DFT results

We ran r2SCAN on W (space group Im3̄m) (strained along the (100) plane normal, no lateral cell relaxation) and found that its volume change (at 1.2% tensile strain) is 1.2 %, its volume change (at 3% tensile strain) is 3.0 %, its volume change (at 6% tensile strain) is 6.0 %, its volume change (at 9% tensile strain) is 9.0 %, its volume change (at 12% tensile strain) is 12.0 % and its volume change (at 15% tensile strain) is 15.0 %.
We ran transition-state theory on optB88-vdW//r2SCAN+rVV10 on HfCl4 adsorbed on a full inhibitor layer of acetylacetone (enol) (bound by Hacac + OH* → C5H7O2* + H2O; 3.6 per nm²) on a-Al₂O₃ with a surface OH coverage of 7.2 per nm² (at a gas pressure of 10 Pa, in a 1.11 nm² simulation cell) (remark: not checked against measurements; one patch of a glass that a learned potential made; the slab has a lower form; with estimated vibrations) and found that its log10 of the equilibrium fractional coverage by the intact molecule, ignoring reactions (250 °C) is 0.0.
When the gas-phase reaction tmeda → 2 CH3N(CH2)CH3 (tmeda: tetramethylethylenediamine) is calculated with r2SCAN-D4//PBE0-D3(BJ) (remark: not checked against measurements), the reaction enthalpy at 298 K is 263.3 kJ/mol.
We ran RPBE//rev-vdW-DF2 on Rh(111): cyclo[CCH(O)CH₂CH₂CCHCH₂CH₂]* → cyclo[CCH(O)CH₂CH₂CCHCH₂CH]* + H* (remark: not checked against measurements) and found that its reaction energy (each species adsorbed separately) is -0.32 eV.
When the gas-phase ion-pair formation e⁻ + WCp(NO) → W(NO)⁺ + Cp⁻ + e⁻ is calculated with ωB97M-V//ωB97X-D3(BJ) (remark: not checked against measurements; a ground state's spin is unsure; spin-contaminated), the thermochemical threshold energy at 0 K is 10.45 eV.
When the reaction O-[C5H13O2Si]* + RuCp2 → O-Ru(C5H5)* + [C5H13O2Si]C5H5 (RuCp2 = bis(cyclopentadienyl)ruthenium) at a full inhibitor layer of trimethoxy(propyl)silane (bound by Si(nPr)(OMe)3 + H* → SiC5H13O2* + CH4O; 2.8 per nm²) on a-SiO₂ with a surface OH coverage of 4.1 per nm² (at a gas pressure of 10 Pa, in a 1.45 nm² simulation cell) is calculated with transition-state theory on HSE06-D3(BJ)//r2SCAN+rVV10 (remark: not checked against measurements; from a constrained structure, not a true saddle; one patch of a glass that a learned potential made; the slab has a lower form; with estimated vibrations), the Arrhenius activation energy of the reaction from the adsorbed state (250 °C) is 5.55 eV, the log10 of the rate constant of the reaction from the adsorbed state in s⁻¹ (250 °C) is -41.9 and the log10 of the reaction probability per collision (250 °C) is -54.1.
When wurtzite AlN, 180° domain wall, (101̄0) wall plane (m-plane IDB*, +4% basal-plane biaxial strain) is calculated with HSE06 on r2SCAN+rVV10 geometries (remark: not checked against measurements; small changes of the gap are unreliable), the calculated band gap (of a single domain, on the supercell's k-mesh) is 4.8 eV, the calculated band gap (with the walls, on the supercell's k-mesh) is 4.7 eV, the valence band edge relative to a single domain's is 0.06 eV and the conduction band edge relative to a single domain's is -0.03 eV.
When a Ga atom (bonded to 5 O; 3.14 Å from the defect) at an O vacancy holding two H (charge 0; as two H on metals; the missing O was bonded to 3 Ga; nearest metals Ga at 1.8 Å, Ga at 2.0 Å, Ga at 2.4 Å, Ga at 2.8 Å and Zn at 3.2 Å) in amorphous mixed oxide of indium, gallium and zinc in the atomic proportions 1:4:1 is calculated with r2SCAN (remark: not checked against measurements; a learned potential made the glass; with the core hole its sign may differ), the initial-state Ga 1s binding-energy shift (relative to its element's mean in the defect-free film) is -0.02 eV and the initial-state Ga 1s binding-energy shift (relative to the same atom without the defect) is -0.11 eV.
We ran ωB97M-V without VV10//ωB97X-D3(BJ) on gaseous FeH(CO) (name: carbonylhydridoiron) and found that its dipole moment is 1.73 D.
When ZrO₂, polar orthorhombic Pca21 structure, O sublattice 6.25% vacant with no charge compensation (unstrained Zr₃₂O₆₀ supercell) is calculated with HSE06 (remark: not checked against measurements), the calculated band gap (counting any defect levels) is 2.0 eV.
We ran PBEsol on r2SCAN geometries on vacancy-assisted Co migration in Ti₂CN (space group I4₁/amd) (atomically ordered alloy, impurity substituting for titanium and paired with a vacant titanium site) (remark: not checked against measurements) and found that its solute-vacancy binding energy (positive if they attract) is 0.25 eV.
We ran transition-state theory on rev-vdW-DF2//r2SCAN+rVV10 on tricarbonyl(cycloheptatriene)molybdenum adsorbed on a full inhibitor layer of acetylacetone (enol) (bound by Hacac → C5H7O2* + ½ H2; 3.3 per nm²) on bare Mo(110) (1.54 nm² cell, gas at 10 Pa) (remark: not checked against measurements; with estimated vibrations) and found that its log10 of the equilibrium fractional coverage by the intact molecule, ignoring reactions (250 °C) is -9.3.
When an Er dopant on a W site in 2H-WS₂ is calculated with HSE06 (remark: a charge may not be stable; not checked against measurements; 4f levels left out), the transition level above valence band (-2/-3) is 1.58 eV and the transition level below conduction band (-2/-3) is 0.01 eV.
We ran r2SCAN on an In atom (with a share of the trapped electrons; neighbours O at 2.17, 2.21, 2.25 and 2.27 Å; nearest metal Ga at 2.74 Å; 1.7 Å from the defect) at an O vacancy (charge 0; the missing O was bonded to 1 In, 1 Ga and 2 Zn; nearest metals In at 1.7 Å, Ga at 1.7 Å, Zn at 2.4 Å, Zn at 2.8 Å and In at 3.6 Å) in amorphous-phase InGaZnO₄ (remark: a learned potential made the glass) and found that its gain of s electrons in the atom's sphere (relative to the same atom without the defect) is 0.10.
When the band of the antisymmetric deformation of SiH3 bonded to Si (2 modes per cell) at the reacting site after the step SiH4(g) → SiH3* + H* (at the two atoms of one dimer (bare Si and bare Si)) on clean 2×1-reconstructed Si(001) surface (2.4 nm² surface cell) is calculated with rev-vdW-DF2 (remark: the product may have lower forms), the harmonic wavenumber (intensity-weighted mean) is 906 cm-1.
We ran PBEsol (partly with r2SCAN force constants) + T-matrix and Boltzmann transport on interstitial Co in C (space group Fd-3m) (charge -1, no free-carrier scattering, 1e20 defects/cm³) (remark: the same calculation in r2SCAN missed its lab check on dopants that give free carriers; from a small supercell, whose images affect the defect strongly) and found that its reduction of the lattice thermal conductivity at 300 K is 84 % and its added thermal resistivity at 300 K is 2.2 m K/kW.
We ran transition-state theory on r2SCAN+rVV10 on the reaction P-O + NH3 → P-NH2 + H-O of one molecule with one P-O bond in PSG with a cation fraction P/(P + Si) of 1/9 (model Si₃₂P₄O₇₄) (at a representative 1.56 Å P–O bond, attacked P coordinated by 4 O, leaving O by 1 P and 1 Si, P–O–Si angle 143°) (remark: not checked against measurements; the glass is a bond-switching model; other bonds change too; the highest of 2 saddles; the H passes by way of another atom; a higher saddle may lie on the way; no tunnelling or back reaction) and found that its log10 of the rate per bond in s⁻¹ (in equilibrium with the gas at 1 bar, 400 °C) is -6.3 and its log10 of the rate per bond in s⁻¹ (in equilibrium with the gas at 1 bar, 900 °C) is -1.4.
We ran scalar-relativistic LDA on the Li–Hg pair (neutral atoms, isolated) (lowest-energy state found, with respect to the isolated atoms) (remark: not checked against measurements) and found that its interaction energy (0.4 Å apart) is 763.2 eV, its interaction energy (0.45 Å apart) is 549.6 eV, its interaction energy (0.5 Å apart) is 404.7 eV, its interaction energy (0.6 Å apart) is 232.7 eV, its interaction energy (0.7 Å apart) is 141.8 eV and its interaction energy (0.8 Å apart) is 89.36 eV.
We ran r2SCAN+rVV10 on an isolated Cu adatom on 2 ML of pseudomorphic Ti on Ta(110) (remark: this method missed its lab check on metal adatoms; the added element's arrangement is assumed) and found that its adsorption energy from the free atom (negative if bound) is -3.802 eV.
We ran B2GP-PLYP-D3(BJ)//ωB97X-D3(BJ) on gaseous ZrCp2Cl (name: chlorobis(cyclopentadienyl)zirconium) (remark: not checked against measurements) and found that its vertical ionization energy is 6.04 eV, its adiabatic ionization energy is 6.04 eV and its vertical electron affinity is 0.36 eV.
When B-doped wurtzite GaN with B on 12.5% of cation sites (zero external stress, random alloy modelled by one Ga₄₂B₆N₄₈ SQS) is calculated with PBEsol (remark: the same calculation in r2SCAN+rVV10 missed its lab check), the optical permittivity perpendicular to c is 5.79 and the optical permittivity along c is 6.01.
We ran scalar-relativistic Hartree-Fock on an isolated pair of neutral Se and Pd atoms (lowest electronic state found, relative to the separate atoms) (remark: not checked against measurements) and found that its interaction energy (0.8 Å apart) is 457.1 eV, its interaction energy (0.9 Å apart) is 287.3 eV, its interaction energy (1 Å apart) is 178.1 eV, its interaction energy (1.1 Å apart) is 109.5 eV, its interaction energy (1.2 Å apart) is 67.98 eV and its interaction energy (1.3 Å apart) is 42.57 eV.
We ran RPBE at r2SCAN's lattice on Mg on Hf's site next to interstitial H in monoclinic HfO2 (space group P21/c) (charge -1, C1 symmetry, local vibrational mode: the highest of 3, mainly a stretch of O-H) (remark: rough, as the stretch pulls hard on its neighbours) and found that its harmonic wavenumber is 2937 cm-1.
We ran PBEsol on a freestanding 0.44-nm-diameter nanowire oriented along the [100] direction of Pt (space group Fm3̄m) (4 atoms/cell) and found that its largest atomic magnetic moment is 0.45 μB and its net sum of the atomic magnetic moments (per 4-atom cell) is 1.80 μB.